Computed values

crystal & space group & system & functional & remark & result \\
\hline
CuTeSe & P2$_1$3 & (110) face, 8.9 Å thick film & rev-vdW-DF2 & - & workfunction 5.17 eV \\
BaAg2SiSe2Te2 & Fmm2 & - & HSE & - & calculated band gap 1.27 eV \\
MnCoPtAl & F-43m & - & r²SCAN & - & unit-cell parameter a 5.961 Å; density ρ 10.53 g/cm³; mean NN distance 2.581 Å; minimum nearest-neighbour distance 2.581 Å \\
perovskite YGaO3 & Pnma & (100) surface, 8.3 Å film & HISS & - & calculated band gap 5.02 eV \\
Rb$_2$HgO$_2$ & I4/mmm & $\mathrm{Li_{Hg}}$ defect, site fraction 1/9 & PBEsol+D3(BJ) & - & total spin moment m$_s$ of the cell 1 μB; largest local spin magnetic moment μ$_{spin}$ 0.392 μB \\
CrIrGa$_2$ & Fm-3m & $\mathrm{Co_{Ir}}$ defect, site fraction 1/8 & r²SCAN & - & near-Fermi-level density of states (DOS, window half-width ≈ 0.4 eV) 0.349 states/eV per atom; spin polarization P close to the Fermi level 45.89 %; total spin moment m$_s$ of the cell 26.88 μB; largest local spin magnetic moment μ$_{spin}$ 3.334 μB \\
IrCo2NiGa4 & R-3m & (11-20) surface, 10.3 Å film & HSE & doubtful: the cells may be in different spin or electronic states, so their differences needn't come from the stated change & workfunction 4.86 eV \\
Y$_2$IrSi & C2 & $\mathrm{Ag_{Ir}}$ defect, site fraction 1/7 & LDA & - & near-Fermi-level density of states (DOS, window half-width ≈ 0.4 eV) 0.770 states/eV per atom \\
MnPdS2 & R-3m & - & MACE-MPA-0 (machine-learned potential) & - & G$_H$ 28.64 GPa; modulus of elasticity (Hill average) 77.10 GPa; C$_{11}$ 100.3 GPa; C$_{12}$ 40.63 GPa; C$_{13}$ 72.93 GPa; C$_{33}$ 293.4 GPa \\
ordered InSe$_{0.75}$S$_{0.25}$ & - & $\mathrm{V_{Se}}$[0] defect (site 3 of 6) in a sheet, 32-atom supercell & r²SCAN+rVV10 & - & calculated largest eigenvalue gap in the neighborhood of the Fermi level 0.884 eV; calculated E$_{LUMO}$ − E$_{HOMO}$ 0.884 eV \\
Hf$_2$Ni$_3$Cu$_4$ & C2/m & - & HSE & - & near-Fermi-level density of states (DOS, window half-width ≈ 0.4 eV) 0.330 states/eV per atom \\
ZrTiC & C2/m & (001) face, 10.8 Å thick film & vdW-DF-cx & - & workfunction 2.58 eV \\
YPd$_6$Al & P4/mmm & $\mathrm{Y_{Pd}}$[0] defect (next to 8 Pd and 4 Y), 32-atom cell, μ$_i$ = μ$_i$(pure element) & PET-OMat-S (machine-learned potential) & - & defect formation energy 0.68 eV \\
ordered Hf$_{2.5}$Zr$_{0.5}$Ir$_2$Cu & C2/m & - & r²SCAN & - & Zr–neighbour distance averaged over the 8 closest atoms 2.829 Å; Hf–neighbour distance averaged over the 8 closest atoms 2.813 Å \\
ordered TaWS$_{3.5}$Te$_{0.5}$ & P1 & vanadium at the Ta position (4-fold site), site fraction 1/4 & r²SCAN & - & near-Fermi-level density of states (DOS, window half-width ≈ 0.4 eV) 0.393 states/eV per atom; spin polarization P close to the Fermi level -10.03 %; total spin moment m$_s$ of the cell 1.898 μB; largest local spin magnetic moment μ$_{spin}$ 1.105 μB \\
3C-aluminium nitride & - & $\mathrm{Pd_{Al}}$ defect, site fraction 1/27 & N12 & - & total spin moment m$_s$ of the cell 3 μB; largest local spin magnetic moment μ$_{spin}$ 1.084 μB \\
C54 titanium disilicide & Fddd & $\mathrm{Ni_{Ti}}$ defect, site fraction 1/12 & r²SCAN & - & near-Fermi-level density of states (DOS, window half-width ≈ 0.4 eV) 0.351 states/eV per atom \\
InSb$_2$Te$_3$Se & Pm & - & LDA & doubtful: it includes the strain energy of another functional's geometry & energy of mixing ΔE$_{mix}$ (reference states: InSb$_2$Te$_4$ and InSb$_2$Se$_4$, both in space group R-3m) 7.796 meV atom⁻¹ \\
Ru$_2$Co$_5$ & - & (0001) slab, thickness ≈ 14 Å, indexed as {111} in the underlying cubic cell & HISS & - & calculated band gap 0.00 eV \\
MoMn$_2$Co & Fm-3m & $\mathrm{Co_{Mn}}$[0] defect, 32-atom supercell & GGA-PBEsol & doubtful & mean outward displacement of first-shell atoms from the defect site 0.004 Å; maximum atomic displacement in the host lattice 0.015 Å \\
Ir$_3$Sn$_4$ & R-3m & - & HISS & - & calculated band gap 0.00 eV \\
chromium monosilicide (CrSi) & P4/nmm & (100) face, 10.5 Å thick film & r²SCAN+SOC & doubtful & near-Fermi-level density of states (DOS, window half-width ≈ 0.2 eV) 0.486 states/eV per atom; largest local spin magnetic moment μ$_{spin}$ 3.398 μB; largest absolute orbital contribution to an atom's magnetic moment 0.016 μB \\
Ba$_2$AgSbO$_6$ & I4/m & (100) face, 8.4 Å thick film & GGA-PBEsol & - & valence band maximum below the vacuum level 5.56 eV \\
HfCuSiAs & P4/nmm & - & GGA-PBEsol & - & near-Fermi-level density of states (DOS, window half-width ≈ 0.2 eV) 0.177 states/eV per atom \\
TiTa2WN4 & P3m1 & (11-20) surface, 7.2 Å film & GGA-PBEsol & - & workfunction 4.40 eV \\
Mg$_2$Zn$_2$Al & P4/mbm & - & PET-OMAD-S (machine-learned potential) & - & formation energy -0.04 eV atom⁻¹ \\
Mn$_2$Ga$_2$Si & - & (0001) slab, ca. 10 Å thick, in the ordered crystal's own setting, outermost Ga sites occupied by In & vdW-DF-cx & - & calculated band gap 0.00 eV \\
HfZr$_2$VTe$_8$ & P2/m & $\mathrm{v_{Te}}$[0] defect (site 1 of 4), 24-atom cell, μ$_i$ = μ$_i$(pure element) & rVV10 & - & defect formation energy 1.76 eV \\
ScInGaN$_3$ & C2/m & $\mathrm{V_{N}}$[0] defect (next to 3 Ga, 1 In and 2 Sc), 24-atom cell, μ$_i$ = μ$_i$(pure element) & GGA-PBEsol & - & defect formation energy 2.37 eV \\
Ti3TaAl4 & P4/mmm & Si substituting for Al (next to 4 Al and 8 Ti), 1 in 16 & r²SCAN-L & doubtful: it includes the strain energy of another functional's geometry & substitution energy E$_{sub}$ -0.16 eV \\
MgSc2InN & P4/mmm & neutral H interstitial, 30-atom cell, from the pure elements & HSE & doubtful: it includes the strain energy of another functional's geometry & defect formation energy 0.40 eV \\
TaNbAgS$_4$ & P3m1 & - & HSE06+D3(BJ) & - & calculated band gap 0.00 eV \\